Calculated properties

Within r²SCAN + Landauer transport, the fcc Rh Σ3(112)[1-10] symmetric tilt GB with P solute (solute in interstitial positions, 1.41 per nm² of boundary area) (remark: this method missed its lab check on pure metals' clean boundaries; may not be converged) is found to have an added area-specific resistance vs. the undoped boundary of -0.009 fΩ m², a specific resistance of 0.359 fΩ m², an average reflection probability R of 45.3 % and an area-normalized Landauer conductance of 1.264 ×10¹⁵ S/m².
HfI4 adsorbed on a full inhibitor layer of butylphosphonic acid (bound by BuPO3H2 + OH* → PC4H10O3* + H2O; 3.4 per nm²), less one molecule per cell, on amorphous SiO2 with 4.1 OH/nm² (A = 1.45 nm² per cell) was studied in optB88-vdW//r²SCAN+rVV10 (remark: not checked against measurements; one patch of a glass that a learned potential made; the slab has a lower form), where its adsorption energy for molecular (undissociated) adsorption, negative if favourable equals -2.30 eV.
COS adsorbed on single-layer MoS2 without a substrate (associative (non-dissociative) adsorption at 0.72 nm⁻²) was studied in RPBE-D3//r²SCAN+rVV10 (remark: not checked against measurements), where its ΔE_ads (negative means binding) equals -0.23 eV.
One NH3 molecule in organosilicate glass (SiCOH) with 25% of its bridges as Si-CH2-Si (Si32C16O48H32 model) (guest at the transition state in a single cell's bottleneck, centred 0.84 Å from the closest atom of the undisturbed network, shortest nonbonded contact H···H = 1.97 Å) was studied in r²SCAN+rVV10 (remark: the glass is a bond-switching model; what the saddle joins is unconfirmed; a lower path may be missing; the top is approximate, as no saddle converged), where its harmonic wavenumber ν̃ of the 7th highest guest mode in a rigid glass matrix equals 470 cm⁻¹, its harmonic wavenumber ν̃ of the 8th highest guest mode in a rigid glass matrix equals 330 cm⁻¹, its harmonic wavenumber ν̃ of the 9th highest guest mode in a rigid glass matrix equals 260 cm⁻¹, its harmonic wavenumber ν̃ of the 10th highest guest mode in a rigid glass matrix equals 200 cm⁻¹ and its harmonic wavenumber ν̃ of the 11th highest guest mode in a rigid glass matrix equals 150 cm⁻¹.
Within r²SCAN+rVV10, an N atom (bonded to H and 2 C) of intact adsorbed imidazole on amorphous Al2O3 with 7.2 OH per nm² (coverage 0.90 per nm²) (remark: one small patch, and a learned potential made the glass; the surface is metastable, as it has a lower form) is found to have a bond distance R(N–H) of 1.01 Å, a shortest N-C bond distance of 1.35 Å, a maximum N–C bond length of 1.38 Å and a height along the surface normal, measured from the adsorbate-free slab's topmost heavy atom of 1.8 Å.
Within harmonic transition-state theory on r²SCAN+rVV10//rev-vdW-DF2, the reaction SiHCl3* → SiCl3* + H* on Si-terminated TiSi(210) (axes b < c < a) (remark: the same calculation in rev-vdW-DF2 missed its lab check on barriers) is found to have a log₁₀ of the forward rate constant kf (s⁻¹) at 200 °C of 12.9, a log₁₀ of the forward rate constant kf (s⁻¹) at 300 °C of 12.9, a log₁₀ of the forward rate constant kf (s⁻¹) at 400 °C of 12.9, a log10 of the reverse rate constant in s⁻¹ at 300 °C, per site at unit coverages of 9.7 and a log10 of the reaction probability per gas-surface collision at 300 °C of 0.0.
the reaction (CH3)3CNH2* + O* → (CH3)3CNH* + OH* on Mo(110) was studied in harmonic transition-state theory on RPBE//rev-vdW-DF2 (remark: a lower minimum lies just before the saddle), where its common logarithm of the rate constant of the forward reaction in s⁻¹ per site, at 200 °C and unit coverages equals 2.4, its common logarithm of the rate constant of the forward reaction in s⁻¹ per site, at 300 °C and unit coverages equals 4.2 and its common logarithm of the rate constant of the forward reaction in s⁻¹ per site, at 400 °C and unit coverages equals 5.4.
Within LDA, Al-substituted rutile TiO2 (8-f.u. supercell, 2 Al_Ti, 1 oxygen vacancy) (minimum-energy configuration among those tried, (110) film with in-plane lattice fixed to IrO2, SG Cm, ideal rutile axes a ≤ b, one domain, 0 K, constant strain) (remark: the same calculation in r2SCAN+rVV10 missed its lab check; the cell is polar, so this may be a frozen ferroelectric's response; undoped rutile TiO2 comes out much too soft) is found to have a ΔD/(ε0 ΔE) normal to the film between E = ±1 MV/cm of 32.8, a through-thickness polarization induced by a 1 MV/cm field (polarity with the weaker response) of 2.66 μC/cm² and an energy density ∫E dP on charging to 1 MV/cm in the stiffer of the two out-of-plane directions of 1.32 J/cm³.
Within rev-vdW-DF2, CH3C(CH)NC(CH3)(O)O(ads) on Cu(111) (remark: this method missed its lab check) is found to have a formation energy w.r.t. CH4(g) + NH3(g) + H2O(g) + H2(g) of 6.89 eV.
the Rh_3 cluster on the clean wurtzite ZnO(10-10) surface (most favorable adsorption geometry found, cluster unreacted with the surface) was studied in r²SCAN+rVV10 (remark: this method missed its lab check), where its energy per atom to break the cluster up completely into isolated adatoms on the surface equals 1.17 eV, its formation energy per atom relative to the bulk metal equals 2.28 eV and its average binding energy per atom of the supported cluster, free-atom reference (positive = bound) equals 3.51 eV.
Within PBEsol, the band of the antisymmetric N-H stretch of NH2 bonded to Si (the lower in wavenumber of 2 such; one mode per cell) at the reacting site after the step N-H* + MoO2Cl2 → N-MoO2Cl* + HCl on silicon (100)-(2×1) surface with one NH2 group and one hydrogen atom per dimer and the groups lined up on one side of the row (in-plane cell area of 1.2 nm²) (remark: not checked against measurements; the product may have lower forms; rough, from few k-points) is found to have an absolute IR intensity A per cell (E ∥ surface, both directions summed) of 58 km/mol.
Within r2SCAN, a Ga atom (bonded to 4 O; to 5 O without the defect; 2.51 Å from the defect) at an O vacancy (charge 0; the missing O was bonded to 3 In and 1 Ga; nearest metals In at 1.9 Å, In at 2.0 Å, In at 2.5 Å, Ga at 2.5 Å and Ga at 2.9 Å) in amorphous InGaZnO4 (remark: such values missed their lab check; a learned potential made the glass; the sign means little, as η is near 1) is found to have a ⁷¹Ga QCC (C_Q) of -17.2 MHz and an EFG tensor asymmetry of 0.92.
Within PBE0-D3(BJ), the gas-phase reaction Cu(acac)(N2) → Cu(acac) + N2 (acac: acetylacetonato) (remark: this method missed its lab check) is found to have a bond-breaking enthalpy at 298 K of 82.0 kJ/mol and an entropy of reaction, ΔS_rxn (T = 298 K, P = 1 bar) of 136 J/(mol K).
Within r²SCAN-D4//ωB97X-D3(BJ), the gas-phase dissociative electron attachment e⁻ + Si(OMe)3(OEt) → Si(OMe)3⁻ + OEt (remark: not checked against measurements; a structure keeps a stray imaginary mode) is found to have a minimum energy thermochemically required for the reaction at 0 K of 3.72 eV.
Within HSE06, a C_Al center in AlN (charge 0, spin 1/2, about Cs symmetry, nucleus: Al with 4 N at 1.87 to 1.94 Å, 2.62 Å from the atom with the most spin, mean of 2 alike) is found to have an e²qQ/h of ²⁷Al of 3.93 MHz, an asymmetry parameter of the electric-field-gradient (EFG) tensor of 0.55, a Voronoi atomic spin population ρ of 0.028 electrons, a l = 0 projected spin population in the atom's PAW sphere of 0.004 electrons, an atomic p spin population ρp (PAW sphere) of 0.004 electrons and a d-orbital spin population in the atom's PAW sphere of 0.006 electrons.
Within r²SCAN+rVV10, XeF2 on an otherwise clean Ti(0001) surface (coverage 0.84 per nm², reacted: split into Xe (unbound) and 2 × F (on Ti), 2 Xe-F bonds opened) (remark: the slab's magnetism is unchecked; the slab's magnetism is probably much exaggerated) is found to have a closest bonding distance of adsorbate F to surface Ti of 2.07 Å.